Simulation summary

Formula & Space group & Case & Functional & Result & experiment \\
\hline
cubic Ag$_4$(SO$_4$)Te & P2$_1$3 & - & r2SCAN & distance to the next valence band 0.00 eV & - \\
orthorhombic FeCoB & Pnma & - & r2SCAN & volume 9.1 Å³ per atom & - \\
orthorhombic NbNiRh & Amm2 & - & r2SCAN & mean interband ε2 from 800 to 2500 nm 46 & - \\
monoclinic TlTiSnCl$_6$ & C2/c & recoil-free γ-ray resonance absorption by tin-119 & r2SCAN+rVV10 & isomer shift against CaSnO3 or SnO2 (Sn) 4.09 mm/s; quadrupole splitting (Sn) 0.58 mm/s; field gradient Vzz (Sn) -6.20 ×10²¹ V/m²; field gradient's asymmetry (Sn) 0.88 & - \\
Sc2Ir2O7 & Fd-3m & - & r2SCAN & interband ε2 (3 eV) 0.89; interband ε2 (5 eV) 3.6 & - \\
tetragonal Sc$_4$Ni$_5$Al & P4/mmm & - & r2SCAN & field gradient Vzz (Al) -0.74 ×10²¹ V/m²; field gradient's asymmetry (Al) 0.00; quadrupole coupling size (Al) 2.62 MHz; highest NQR line (Al) 0.787 MHz & - \\
FePtCl6·6H2O & P-1 & - & r2SCAN+U+rVV10 shifted to the HSE06 gap & refractive index at 589 nm (at 41° from b) 1.89; refractive index at 589 nm (perpendicular to the ab plane) 1.90; refractive index at 589 nm (at 47° from a) 1.91 & - \\
tetragonal NiPt & P4/nmm & - & r2SCAN & net moment 0.52 μB per atom & NiPt (disordered, Fm-3m): saturation moment per atom = 0.25 μB (disordered, vibrating sample magnetometer) \\
trigonal KNaTaCl$_6$ & P-31c & - & HSE06 & computed least direct gap 1.41 eV & - \\
hexagonal ThCu$_2$ & P6/mmm & - & r2SCAN & mean Bader charge (Th) 1.54 e; mean Bader charge (Cu) -0.77 e & - \\
rhombohedral MgAl$_2$Se$_2$S$_2$ & R-3m & - & r2SCAN+rVV10 shifted to the HSE06 gap & refractive index at long wavelengths 2.25; electronic permittivity 5.06; refractive index at 589 nm 2.34; birefringence at long wavelengths 0.009; birefringence at 589 nm 0.011; Abbe number 20 & - \\
monoclinic Bi$_2$CdGeO$_6$ & P2$_1$/c & - & r2SCAN & computed least direct gap 2.59 eV; computed band gap with spin-orbit coupling 2.42 eV & - \\
orthorhombic C$_2$H$_6$MgO$_6$ & Pbca & - & r2SCAN+rVV10 & computed band gap 5.53 eV & - \\
W3Al8 & C2/m & - & r2SCAN & elastic constant (C46) -19.0 GPa & - \\
tetragonal Rh$_5$IrPd$_2$ & I4/mmm & - & r2SCAN & plasma frequency 6.58 eV; rms Fermi velocity 4.25 ×10⁵ m/s; resistivity times mean free path 5.29 ×10⁻¹⁶ Ω m²; lowest plasma frequency 5.97 eV; highest plasma frequency 6.87 eV; resistivity times mean free path along best axis 4.84 ×10⁻¹⁶ Ω m² & - \\
Ba2UO2N2 & I4/mmm & - & HSE06 & computed least direct gap 1.92 eV; computed band gap with spin-orbit coupling 1.66 eV; computed least direct gap with spin-orbit coupling 1.66 eV & - \\